First-principles data

Formula & Space group & Method & Result \\
\hline
V$_{2}$Ca$_{3}$Si$_{3}$O$_{12}$ & No. 2 & r²SCAN+U & C$_{24}$ 2.6 GPa; C$_{25}$ -1.2 GPa; C$_{26}$ 3.9 GPa; C$_{34}$ -4.4 GPa; C$_{35}$ 3.5 GPa; C$_{36}$ -1.3 GPa \\
In$_{2}$CuAsSe$_{2}$ & No. 119 & r²SCAN+rVV10 & L* value 62; a* (CIELAB colour) -2; CIELAB b* 1; chroma (C*$_{ab}$) 2 \\
Zn$_{2}$Ag$_{3}$Cu$_{3}$ & No. 6 & DFT-r2SCAN & intraband plasma frequency 7.70 eV; RMS Fermi velocity 11.1 ×10⁵ m/s; ρ$_{0λ}$ product 9.82 ×10⁻¹⁶ Ω m²; lowest Drude plasma frequency 7.08 eV; maximum plasma frequency 8.76 eV; ρλ product along the best axis 7.93 ×10⁻¹⁶ Ω m² \\
MnCN2 & R-3m & DFT-HSE06 & calculated direct band gap 3.83 eV \\
AlNb & No. 11 & DFT-r2SCAN & (ρλ)_max (worst transport axis) 19.3 ×10⁻¹⁶ Ω m² \\
SrFrAsO$_{4}$ & No. 11 & DFT-r2SCAN & DOS effective mass m$_{d}$* of the conduction band 0.41 m₀; effective density of states in the conduction band at room temperature 6.6e+18 cm^-3; gap to the next-higher conduction band 1.89 eV; valence-band hole effective mass 13 m₀; m$_{dh}$* 11 m₀; effective density of states at the valence band edge at room temperature 9.4e+20 cm^-3 \\
CoRhIr2 & I-4m2 & DFT-r2SCAN & intraband plasma frequency 3.16 eV; RMS Fermi velocity 2.31 ×10⁵ m/s; ρ$_{0λ}$ product 12.5 ×10⁻¹⁶ Ω m²; lowest Drude plasma frequency 2.99 eV; maximum plasma frequency 3.24 eV; ρλ product along the best axis 11.9 ×10⁻¹⁶ Ω m² \\
InIrLa$_{2}$C & No. 123 & DFT-r2SCAN & interband ε$_{2}$ at 0.5 eV 59; interband ε$_{2}$ at 0.75 eV 35; interband ε$_{2}$ at 1 eV 24; interband ε$_{2}$ at 1.25 eV 20; interband ε$_{2}$ at 1.5 eV 22; interband ε$_{2}$ at 2 eV 15 \\
Ru$_{3}$HfBa$_{4}$O$_{12}$ & No. 166 & DFT-r2SCAN & VB1–VB2 splitting in the spin channel of the VBM 0.00 eV \\
PdAgTeO$_{6}$ & No. 163 & DFT-r2SCAN & 5p-projected electron count per Te site in the occupied bands 1.2; Te 5p-band center vs. E$_{F}$ (occupied states) -5.99 eV; 2p-projected electron count per O site in the occupied bands 4.9; O 2p-band center vs. E$_{F}$ (occupied states) -3.40 eV \\
BiAu$_{4}$Ba$_{2}$Sb$_{3}$ & No. 115 & r²SCAN+rVV10 & mean interband ε″ (800–2500 nm) 19 \\
α-quartz-type GaAsO$_{4}$ & - & DFT-HSE06 & calculated bandgap energy 5.41 eV \\
V$_{3}$ZnO$_{8}$ & No. 45 & r²SCAN+U & effective density of states at the valence band edge at room temperature 5.7e+20 cm^-3; VB1–VB2 splitting in the spin channel of the VBM 0.01 eV; energy spacing ΔE between the α- and β-spin valence-band tops 1.36 eV \\
VRhIrZn & F-43m & DFT-r2SCAN & formation energy -0.46 eV per atom \\
CaIrO3-type Al2O3 & Cmcm & DFT-r2SCAN & NN Al–O separation 1.86 angstrom \\
PtPd$_{6}$Fe$_{3}$ & No. 11 & DFT-r2SCAN & saturation magnetization 0.99 T; spin polarization at the Fermi level -50 % \\
double perovskite He$_{2}$CaZrF$_{6}$ & - & DFT-HSE06 & calculated direct band gap 9.25 eV; bandgap calculated with spin–orbit coupling (SOC) 9.21 eV \\
Sc4Mg5 & I4/mmm & DFT-r2SCAN & first-neighbor distance r(Mg–Mg) 3.13 angstrom; NN Sc–Mg separation 3.16 angstrom \\
Pd$_{12}$W & No. 204 & DFT-r2SCAN & interband ε$_{2}$ at 3 eV 18; interband ε$_{2}$ at 5 eV 6.0 \\
Rh$_{2}$PbK$_{2}$O$_{6}$ & No. 12 & DFT-HSE06 & calculated direct band gap 2.75 eV; bandgap calculated with spin–orbit coupling (SOC) 2.35 eV; calculated lowest direct energy gap with spin–orbit effects 2.74 eV \\
CaZrP$_{2}$O$_{8}$ & No. 62 & DFT-r2SCAN & volume 12.8 Å³ per atom \\
Sn$_{2}$CoAc & No. 63 & DFT-r2SCAN & N(E$_{F}$) 0.31 per eV per atom \\
Ca$_{2}$K$_{2}$SbP & No. 99 & r²SCAN+rVV10 & volume 34.5 Å³ per atom \\
RuCoRbCl$_{6}$ & No. 5 & r²SCAN+U+rVV10 & m$_{e}$* 33.00 m₀ \\